{"compound": "monoclinic H2CdO2", "system": "biaxial ε∥ = +2%, (001) plane", "method": "r²SCAN", "longest Cd bond length in the first coordination shell [angstrom]": 2.430, "εzz (z normal to the (001) plane) [%]": -2.546}
{"compound": "AlB3N3As", "space_group": "R3m", "method": "r²SCAN", "frequency of the lowest Γ-point optical mode (negative values denote imaginary frequencies) [cm⁻¹]": 110.2}
{"compound": "TaRuNiCu", "space_group": "P-1", "method": "r²SCAN", "unit cell dimension a [angstrom]": 3.503, "lattice parameter b [angstrom]": 3.786, "c-axis length [angstrom]": 3.973, "D_calc [g/cm³]": 12.74, "avg. NN distance rNN [angstrom]": 2.579, "average distance from Ta to its 12 nearest neighbors [angstrom]": 2.657}
{"compound": "MgLa2TiO6", "space_group": "C2/m", "method": "SCAN+rVV10", "calculated bandgap energy [eV]": 3.8}
{"compound": "RbBaSb", "space_group": "F-43m", "method": "r²SCAN", "cell volume per atom [Å^3/atom]": 49}
{"compound": "Ta2CrIr", "space_group": "P4/mmm", "method": "r²SCAN", "unit cell dimension a [angstrom]": 3.136, "c-axis length [angstrom]": 6.244, "D_calc [g/cm³]": 16.39, "avg. NN distance rNN [angstrom]": 2.687, "d_min(Ta–first shell) [angstrom]": 2.662, "longest Ta bond length in the first coordination shell [angstrom]": 3.299}
{"compound": "HfWPt4", "space_group": "Pmmm", "method": "vdW-DF-cx", "ΔEf [eV atom⁻¹]": -0.7}
{"compound": "wolframite-type NiMoO4", "system": "biaxial ε∥ = -3%, (001) plane", "method": "HSE", "remark": "not the ground state", "net magnetization [Bohr magnetons per atom]": 0.3}
{"compound": "PbLaS2F", "space_group": "P4/nmm", "method": "PET-MAD-S 1.6 (machine-learned potential)", "remark": "doubtful: the cell is unstable against strain in DFT", "polycrystalline shear modulus in the Voigt-Reuss-Hill approximation [GPa]": 10.49, "Young's modulus (Voigt–Reuss–Hill average) [GPa]": 29.60, "C11 [GPa]": 101.8, "C12 [GPa]": 46.00, "C13 [GPa]": 34.47, "C33 [GPa]": 73.00}
{"compound": "Hf3Se4Te2", "space_group": "P-3m1", "method": "r²SCAN+D3(BJ)", "ΔEf [eV atom⁻¹]": -1.4}
{"compound": "hexagonal Laves phase Be2W", "method": "r²SCAN", "DOS within ~0.4 eV of EF [states/eV per atom]": 0.222}
{"compound": "Co2Al2Si", "space_group": "P-3m1", "system": "+2% strain along [0001], no Poisson relaxation", "method": "r²SCAN", "DOS within ~0.2 eV of EF [states/eV per atom]": 0.596, "total energy per atom referenced to zero strain [meV/atom]": 4.766, "σ (uniaxial, tension positive) [GPa]": 5.894}
{"compound": "VPt", "space_group": "Pm-3m", "method": "GGA-PBEsol", "remark": "doubtful", "average band velocity magnitude at EF [10⁵ m/s]": 3.133, "spin polarization near EF [%]": 43.52}
{"compound": "SbNbO4", "space_group": "Cmc2_1", "system": "biaxial ε∥ = +0.8%, (001) plane", "method": "PET-MAD-S 1.6+D3(BJ) (machine-learned potential)", "remark": "without LO-TO splitting", "highest-frequency Γ mode without LO–TO splitting [cm⁻¹]": 862}
{"compound": "HfPdAgAl", "space_group": "F-43m", "method": "DFT-LDA", "frequency of the lowest Γ-point optical mode (negative values denote imaginary frequencies) [cm⁻¹]": 101.4}
{"compound": "Ti2AgH2", "space_group": "I4/mmm", "method": "r²SCAN", "D_calc [g/cm³]": 6.190, "avg. NN distance rNN [angstrom]": 2.089, "unit cell dimension a [angstrom]": 2.899, "c-axis length [angstrom]": 13.13, "average Ag-site bond length (8 nearest neighbors) [angstrom]": 2.908}
{"compound": "K2MoCl4Br2", "space_group": "I4/mmm", "method": "HSE", "largest on-site spin moment [μ_B]": 1.515}
{"compound": "Al3N2As", "space_group": "I-4m2", "system": "lattice fixed to that of Al3N2P", "method": "DFT-LDA", "DOS within ~0.2 eV of EF [states/eV per atom]": 0.111}
{"compound": "ordered Mo0.75W0.25C", "space_group": "Cm", "method": "GGA-PBEsol", "DOS within ~0.4 eV of EF [states/eV per atom]": 0.468, "polycrystalline shear modulus in the Voigt-Reuss-Hill approximation [GPa]": 84.52, "Young's modulus (Voigt–Reuss–Hill average) [GPa]": 224.4, "largest normal-mode wavenumber at the simulation cell's Brillouin-zone center [cm⁻¹]": 660.3, "mixing energy relative to WC and MoC in the Cmcm structure [meV/atom]": -4.339, "Poisson's ratio from the Hill-averaged bulk and shear moduli": 0.328}
{"compound": "Ta3In", "space_group": "P4/mmm", "system": "+2.4% biaxial strain parallel to (100), zero out-of-plane strain", "method": "HSE", "calculated bandgap energy [eV]": 0.0}
{"compound": "PdAl4Si", "space_group": "I4_1/amd", "method": "LAK", "DOS within ~0.4 eV of EF [states/eV per atom]": 0.243}
{"compound": "Zr2AuGa", "space_group": "Pmm2", "method": "r²SCAN+rVV10", "remark": "doubtful: it includes the strain energy of another functional's geometry", "ΔEf [eV atom⁻¹]": -0.6}
{"compound": "Ni4PdPt3", "space_group": "I4/mmm", "method": "r²SCAN+rVV10", "DOS within ~0.2 eV of EF [states/eV per atom]": 0.997, "spin polarization near EF [%]": -63.60, "largest on-site spin moment [μ_B]": 0.943}
{"compound": "Zr2WNi", "space_group": "P4/mmm", "method": "HSEsol", "cell volume per atom [Å^3/atom]": 17}